According to r2SCAN+U, trigonal AcNiReO6 (P312) has an average Bader charge of Ni of 1.37 e, an average Bader charge of Ac of 2.44 e, an average Bader charge of Re of 3.13 e and an average Bader charge of O of -1.15 e.

According to r²SCAN, orthorhombic Ti2ZnAl3 (Cmmm) has an elastic stiffness C44 of 108 GPa, an elastic stiffness C55 of 111 GPa and an elastic stiffness C66 of 85.2 GPa.